Computed values

Si (space group Fd-3m), Be on Si's site at the Frank partial of interstitial type, Burgers vector 1/3⟨111⟩, line along ⟨110⟩, fault plane (111), core structure: 5/7 ring, with every atom fourfold, one defect per 15.4 Å of line | r2SCAN meta-GGA (remark: this method missed its lab check) | defect–dislocation binding energy at EF = EV + 0.16 eV, positive for attraction 1.51 eV | defect–dislocation binding energy at EF = EV + 0.42 eV, positive for attraction 1.12 eV
(101̄0) face of AlN whose topmost Al atoms each carry one NH₂ and whose topmost N atoms each carry one H, band of the Al-N stretch of NH2 bonded to Al and Hf (one mode per cell) at the reacting site before the step N-H* + N-Hf(NH2)3* → (N)2Hf(NH2)2* + NH3 (earlier: HfCl4 binds at N-H and loses Cl as HCl, then NH3 replaces the grafted group's Cl with NH2, releasing HCl (three times)), in-plane cell area of 0.9 nm² | DFT (PBEsol) (remark: another conformer than in r2SCAN+rVV10) | harmonic frequency ω 656 cm-1
amorphous InGaZnO_x (In/Ga/Zn molar ratio 4/1/1), H atom (neighbours In at 1.85 Å (which has 4 O), In at 1.99 Å (4 O), In at 2.35 Å (4 O); nearest O at 2.44 and 2.61 Å) at an O vacancy with one H 2.5 Å away (charge -1; as H on metal; the missing O was bonded to 4 In; the metals nearest to the vacant site are In at 1.9 Å, In at 2.0 Å, In at 2.0 Å, In at 2.4 Å and In at 3.7 Å) | LAK on r2SCAN geometries (remark: such values missed their lab check, which had only other elements; a learned potential made the glass; the structure isn't a minimum in HSE06; it may ionize in a larger cell; metals trap two of the electrons, and in HSE06 such forms are almost never as stable as charge +1; includes a lasting rearrangement of the glass) | nuclear quadrupole coupling constant C_Q of ²H 0.060 MHz | EFG asymmetry parameter η 0.36
cyclo[C(CH₂CH₃)(SiH)CHCHCHCH]* → cyclo[C(CH₂CH₃)(Si)CHCHCHCH]* + H* on Co/Si-terminated CoSi₂(110) | optB88-vdW//rev-vdW-DF2 (remark: the same calculation in rev-vdW-DF2 missed its lab check) | activation barrier relative to the adsorbed reactant 0.62 eV
low-cristobalite SiO₂(101) (single-silanol coverage: 4.9 nm⁻²), band of the torsion of OH bonded to Si (one mode per cell) at the reacting site after the step O-Ru(C5H5)* + H2O → O-Ru(OH)* + CpH (earlier: RuCp2 binds at O-H and loses Cp as CpH), in-plane cell area of 1.6 nm² | r2SCAN+rVV10 (remark: not checked against measurements; the product may have lower forms) | infrared band strength per cell for out-of-plane polarisation 3.8 km/mol
AlH(CH₃) adsorbed on the Al/Ru-terminated RuAl(110) surface | rev-vdW-DF2 | nearest surface Ru distance from adsorbate Al 2.44 Å | d_min(Al_ads-Al_surf) 2.88 Å | nearest surface Ru distance from adsorbate H 1.67 Å | intramolecular Al–C bond length of the adsorbed species 1.96 Å | intramolecular C–H bond length of the adsorbed species 1.10 Å | intramolecular Al–H bond length of the adsorbed species 1.98 Å
interstitial O near the interface of amorphous HfO2 on amorphous Al2O3, 3.2 Å into the amorphous HfO2 from interface 2, bonded to 1 Al + 1 Hf + 1 O at charge +2, bonded to 1 Al + 2 Hf at charge -2 | HSE06 hybrid DFT (remark: one site in one model) | total spin magnetic moment (q = 0) 0.00 μ_B | shortest bond length of the O atom, to O, charge state 0 1.418 Å | intrinsic atomic orbital charge, O atom, q = 0 -0.42 e
a shorted capacitor of polar (Pca21) Hf0.5Zr0.5O2 (001) between Ti-ended TiN(111) electrodes, 8 cation planes thick, ordered alloy, rock-salt TiN strained to fit the film, abrupt single-domain model, polarization counted from cubic fluorite, with Sc in place of all the outermost cations and 1/2 O removed for each outermost cation at its top interface, polarized away from the top interface | RPBE on r2SCAN+rVV10 geometries (remark: the same calculation in HSE06 missed its lab check; the film became distorted at an interface) | electron Schottky barrier height with polarization pointing away from the interface 1.83 eV | electron barrier Φe at the interface with positive bound polarization charge 0.31 eV | hole Schottky barrier height with polarization pointing away from the interface 2.31 eV | EF − EV at the interface that the polarisation points towards 3.82 eV
amorphous oxide of In and Zn in the atomic ratio 2:1, O atom (neighbours In at 2.04 Å (which has 5 O), In at 2.15 Å (4 O), In at 2.18 Å (5 O); 3.32 Å from the defect) at an O vacancy holding one H (charge -1; as H on metal; the missing O was bonded to 3 In and 1 Zn; nearest metals In at 1.9 Å, In at 2.1 Å, In at 2.6 Å, Zn at 2.7 Å and In at 2.9 Å) | r2SCAN meta-GGA (remark: not checked against measurements; a learned potential made the glass; it may ionize in a larger cell; metals trap two of the electrons, and in HSE06 such forms are almost never as stable as charge +1; without the cell's charged background, about 0.2 eV higher per unit of positive charge; with the core hole its sign may differ) | O 1s binding energy shift in the initial-state approximation, relative to the O mean in the pristine film -0.23 eV | initial-state ΔBE(O 1s) vs. the same atom without the defect -0.76 eV
bare (11̄02)-oriented α-Al₂O₃ substrate, ordered monolayer of the sulfonic acid C4H10O3S (R-SO3H → RSO3* + H*, R = butyl, H* on a surface anion), surface density 4.11 molecules per nm², 1 in each cell | rev-vdW-DF2 (remark: this kind of calculation missed its lab check; such tilts were far too large) | tail-group tilt (from surface normal) 41 °
atomic O overlayer on θ-CuAl₂(101), Al/Cu-terminated, in-plane cell area 1.41 nm² | RPBE//rev-vdW-DF2 (remark: not checked against measurements; the surface itself rearranges; the thin slab's top layer has slid) | average formation energy per adsorbate at a coverage of 12.8 nm⁻², relative to gas-phase O₂ -3.78 eV
gaseous MoMe(CO)3, name: tricarbonyl(methyl)molybdenum | G0W0@ωB97X-D3(BJ)//ωB97X-D3(BJ) (remark: not checked against measurements) | vertical ionization energy from occupied level 7 (counted from the HOMO, degenerate levels as one) 14.9 eV | vertical ionization energy from occupied level 8 (counted from the HOMO, degenerate levels as one) 15.3 eV | vertical ionization energy from occupied level 9 (counted from the HOMO, degenerate levels as one) 15.7 eV | vertical ionization energy from occupied level 10 (counted from the HOMO, degenerate levels as one) 15.9 eV | vertical ionization energy from occupied level 11 (counted from the HOMO, degenerate levels as one) 18.6 eV | vertical ionization energy from occupied level 12 (counted from the HOMO, degenerate levels as one) 18.9 eV
GaAs (space group F4̄3m), Bi on As's site at the Ga core of the perfect 60° dislocation, Burgers vector 1/2⟨110⟩, line along ⟨110⟩, glide plane (111), core structure: glide set, with a 5/7 ring and a single period, one defect per 16.0 Å of line | HSE06 on r2SCAN geometries (remark: the same calculation in r2SCAN missed its lab check in Si) | dislocation binding energy of the defect with charge 0, positive if attractive 0.80 eV
Si–N bond cleavage in Si(CH₂SiH₃)(OH)₂-NHSiH₃ (a cluster model of SiCN) by H₂PO₄⁻ in aqueous solution, 3 added explicit waters, c(etchant) = 1 mol/L, along the associative path | ωB97M-V/SMD//B3LYP-D4 (remark: this method missed its lab check) | complexation free energy at 25 °C (reactant complex minus separated reactants) 14.1 kJ mol⁻¹ | activation free energy from the separated reactants to the first transition state (Si–O bond formation) at 25 °C 63.4 kJ mol⁻¹ | relative Gibbs energy of the intermediate adduct (25 °C, separated reactants taken as zero) 8.0 kJ mol⁻¹ | Gibbs free energy of the product complex relative to the separated reactants at 25 °C -30.9 kJ mol⁻¹
clean Ru(0001) surface, band of the antisymmetric C-H stretch of CH3 bonded to N (2 modes per cell) at the reacting site before the step NMe2* → NMe* + CH3* (earlier: NMe2 is adsorbed alone), in-plane cell area of 1.0 nm² | DFT (PBEsol) (remark: such values missed their lab check in r2SCAN+rVV10) | mean harmonic wavenumber weighted by IR intensity 2972 cm-1
reaction Mo((CH₃)₃CN)2(N(CH₃)₂)2* → Mo((CH₃)₃CN)(N(CH₃)₂)2* + (CH₃)₃CN* on Mo(321) precovered with 7.8 O per nm², in-plane cell area 1.67 nm² | RPBE//rev-vdW-DF2 (remark: the layer rearranges into a higher form than its reference, and a lower one may exist; it may split as it lands; the reactant is unbound in this method, so this means little) | activation barrier relative to the adsorbed reactant 0.19 eV
bixbyite In2O3 (space group Ia-3), Hf on In's site next to interstitial O, charge 0, spin 1/2, on the In site with 6 O at a mean 2.19 Å, about C1 symmetry, nucleus: In with 6 O at 2.12 to 2.27 Å, 2.58 Å from the atom with the most spin | r2SCAN on HSE06 geometries (remark: this charge is never the stable one; the isotropic part lacks core polarization) | A_iso(¹¹⁵In) -82.7 MHz | b(¹¹⁵In) (A∥ = a + 2b) 2.56 MHz
B diffusion along the coincidence-site-lattice interface between Rh(111) and Ti(0001), 16:13 surface unit cells, twist angle 13.9°, in-plane strain in Ti of 1.6% and 1.6% | DFT (PBEsol) (remark: the same calculation in r2SCAN missed its lab check; an idealized interface; metastable, as the host can rebuild around the defect) | activation energy Q for diffusion parallel to [1̄01], incl. any defect formation 1.53 eV | activation energy Q for diffusion parallel to [12̄1], incl. any defect formation 1.53 eV | change in diffusion activation energy from bulk to boundary (direction of lowest activation energy) -0.77 eV | segregation-corrected activation energy difference, Qgb + E_seg − Q_bulk (easiest direction) -1.08 eV
the reaction HI* + F* → HF* + I* on Ir(111) precovered with 13.6 F per nm², 1.03 nm² cell | rev-vdW-DF2 (remark: this method missed its lab check on clean surfaces' barriers; an adsorbed state may be short-lived; the path may rise further; only an estimate, as no saddle converged; the top lies below the separated reactants or products) | activation energy relative to the separately adsorbed reactants -0.08 eV
HfO₂ (polar orthorhombic, Pca2_1) with Ca on 3.12% of cation sites and O-site vacancies of which 1.56% of O sites are compensating and 3.12% uncompensated, stress-free boundary conditions, one quasirandom Hf₃₁CaO₆₁ simulation cell, whole-cell polarization switching that swaps polar and spacer layers | HSE06 on r2SCAN+rVV10 geometries (remark: not checked against measurements) | energy barrier to polarisation reversal, ΔEb 65.0 meV per formula unit
TaSi2 (space group P6222), dissolved Fe, rich limits set by the pure elements or spontaneous vacancies, ignoring other compounds | RPBE on r2SCAN geometries (remark: not checked against measurements) | activation energy for interstitial diffusion at equilibrium under Ta-rich conditions, referenced to the most stable site 3.68 eV | activation energy for interstitial diffusion at equilibrium under Si-rich conditions, referenced to the most stable site 3.69 eV
a single Pd adatom on Pt(111) | RPBE (remark: the same calculation in r2SCAN+rVV10 missed its lab check on barriers) | adatom migration barrier for hopping in the most favorable direction 0.210 eV
amorphous In-Zn oxide (In:Zn = 1:5), Zn atom (bonded to 4 O at 1.88 to 2.09 Å), defect-free, quenched sample 5 | LAK on r2SCAN geometries (remark: such values missed their lab check; a learned potential made the glass) | ⁶⁷Zn quadrupolar coupling constant C_Q -25.0 MHz
hydroxylated m-ZrO₂(001) with 7.5 bridging OH/nm², band of the rock of CH3 bonded to Si (the highest in wavenumber of 3 such; 3 modes per cell) at the reacting site after the step O-H* + SiMe3(NMe2) → O-SiMe3* + HNMe2, in-plane cell area of 1.1 nm² | r2SCAN+rVV10 (remark: not checked against measurements; the product may have lower forms) | infrared band strength per cell for out-of-plane polarisation 12 km/mol